## Mg3TiPd4 [P4/mmm]
mBEEF results
remark: doubtful
density of states within about 0.2 eV of the Fermi level: 0.475 states/eV per atom

## Ag₈Al [No. 139], biaxial ε∥ = +3%, (110) plane
rev-vdW-DF2 results
density of states within about 0.2 eV of the Fermi level: 0.279 states/eV per atom

## Ba₄Au [No. 221]
DFT (PBEsol) results
density of states within about 0.2 eV of the Fermi level: 0.889 states/eV per atom
shear modulus (Hill average): 8.71 GPa
Young's modulus (Hill average): 22.20 GPa
elastic constant C11: 30.50 GPa
elastic constant C12: 9.33 GPa
elastic constant C44: 7.64 GPa

## V₂NbSi₂ [No. 127]
DFT (r2SCAN) results
density of states within about 0.2 eV of the Fermi level: 0.753 states/eV per atom

## MgZrRhZn [F-43m]
rSCAN results
density of states within about 0.2 eV of the Fermi level: 0.654 states/eV per atom
mean Fermi velocity: 4.397 10⁵ m/s

## VZrTa2Ge2 [I4mm]
DFT (LDA) results
density of states within about 0.2 eV of the Fermi level: 0.583 states/eV per atom

## LaFe₂P₂ [No. 139], at 6 GPa
DFT (PBEsol) results
density of states within about 0.2 eV of the Fermi level: 0.658 states/eV per atom

## TiNiIrAl [No. 216], at 8 GPa
DFT (PBEsol) results
density of states within about 0.2 eV of the Fermi level: 0.702 states/eV per atom
mean Fermi velocity: 3.478 10⁵ m/s

## AlB2-type ScB2 [P6/mmm], +0.8% biaxial strain in the (0001) plane
DFT (LDA) results
density of states within about 0.2 eV of the Fermi level: 0.304 states/eV per atom
mean Fermi velocity: 6.035 10⁵ m/s
energy relative to the unstrained cell: 2.146 meV/atom
mean in-plane stress, positive in tension: 4.365 GPa

## TiPt₂Se₆ [No. 164], at 8 GPa
r2SCAN+rVV10 results
density of states within about 0.2 eV of the Fermi level: 0.248 states/eV per atom

## L12 ScIr₃ [No. 221]
r2SCAN+rVV10 results
density of states within about 0.2 eV of the Fermi level: 0.972 states/eV per atom
mean Fermi velocity: 4.167 10⁵ m/s
Drude plasma energy (mean over directions): 6.571 eV
resistivity times mean free path, ρλ (mean over directions): 6.148 10⁻¹⁶ Ω m²

## V₂Mo₃ [No. 166]
LDA+SOC results
density of states within about 0.2 eV of the Fermi level: 0.626 states/eV per atom

## La2PtNiB2N2 [P-4m2]
DFT (PBEsol) results
density of states within about 0.2 eV of the Fermi level: 0.393 states/eV per atom
shear modulus (Hill average): 79.38 GPa
Young's modulus (Hill average): 206.9 GPa
elastic constant C11: 252.1 GPa
elastic constant C12: 147.1 GPa
elastic constant C13: 119.5 GPa

## BaAgZn₂Ga [No. 44], at 1 GPa
AM05 results
density of states within about 0.2 eV of the Fermi level: 0.498 states/eV per atom

## Ti₂Rh₄Ni₂B [No. 139]
hybrid DFT (HSE06) results
density of states within about 0.2 eV of the Fermi level: 0.485 states/eV per atom

## CuGeP₂ [No. 122], biaxial ε∥ = +1%, (001) plane
DFT (PBEsol) results
density of states within about 0.2 eV of the Fermi level: 0.488 states/eV per atom
energy relative to the unstrained cell: 1.050 meV/atom
mean in-plane stress, positive in tension: 0.957 GPa

## AlB2-type HfB₂ [No. 191]
WC results
density of states within about 0.2 eV of the Fermi level: 0.099 states/eV per atom

## BaLaZn₂Ge₂ [No. 164]
AM05 results
density of states within about 0.2 eV of the Fermi level: 0.597 states/eV per atom

## MoTa₂NbC₄ [No. 123]
DFT (r2SCAN) results
density of states within about 0.2 eV of the Fermi level: 0.369 states/eV per atom

## Ti₂NbAu [No. 225]
AM05 results
density of states within about 0.2 eV of the Fermi level: 0.666 states/eV per atom
mean Fermi velocity: 2.906 10⁵ m/s

## Sc₂Au₄Cu₂B [No. 139]
MS1 results
density of states within about 0.2 eV of the Fermi level: 0.416 states/eV per atom

## SrCuP [No. 194], constrained to the BaCuP lattice
DFT (PBEsol) results
density of states within about 0.2 eV of the Fermi level: 0.210 states/eV per atom

## TiPdNiSn [No. 216]
LDA (VWN) results
density of states within about 0.2 eV of the Fermi level: 0.662 states/eV per atom
mean Fermi velocity: 3.211 10⁵ m/s

## Ti₂ZrS₄Se₂ [No. 156], biaxial ε∥ = +0.5%, (0001) plane
DFT (LDA) results
density of states within about 0.2 eV of the Fermi level: 0.256 states/eV per atom
energy relative to the unstrained cell: 0.369 meV/atom
mean in-plane stress, positive in tension: 0.772 GPa

## Hf₃Se₂ [No. 139], [110] axis strained by +1.5%, remaining dimensions unchanged
r2SCAN+D3(BJ) results
density of states within about 0.2 eV of the Fermi level: 0.297 states/eV per atom
energy relative to the unstrained cell: 4.137 meV/atom
uniaxial stress, positive in tension: 3.984 GPa

## TiV₂Si₂ [No. 127]
SOGGA11 results
density of states within about 0.2 eV of the Fermi level: 0.417 states/eV per atom

## BaSrZnSi [R3m]
vdW-DF3-opt2 results
density of states within about 0.2 eV of the Fermi level: 0.532 states/eV per atom
mean Fermi velocity: 2.645 10⁵ m/s

## ε-Cu₃Sn [No. 59], biaxial ε∥ = +0.8%, (001) plane
r2SCAN-L results
density of states within about 0.2 eV of the Fermi level: 0.265 states/eV per atom

## Y₂AgGe [No. 38]
DFT (r2SCAN) results
density of states within about 0.2 eV of the Fermi level: 0.575 states/eV per atom
mean Fermi velocity: 3.005 10⁵ m/s

## MoP [P-6m2], +1.5% biaxial strain in the (0001) plane, other dimensions held
DFT (r2SCAN) results
density of states within about 0.2 eV of the Fermi level: 0.413 states/eV per atom
mean Fermi velocity: 5.910 10⁵ m/s
Drude plasma energy (mean over directions): 5.301 eV
Drude plasma energy (in the basal plane): 5.031 eV
Drude plasma energy (along c): 5.804 eV
resistivity times mean free path, ρλ (mean over directions): 11.62 10⁻¹⁶ Ω m²

## PtPdIn [No. 12]
DFT (LDA) results
density of states within about 0.2 eV of the Fermi level: 0.329 states/eV per atom

## Y₂RhGe [No. 38]
r2SCAN-L results
density of states within about 0.2 eV of the Fermi level: 0.710 states/eV per atom
mean Fermi velocity: 3.120 10⁵ m/s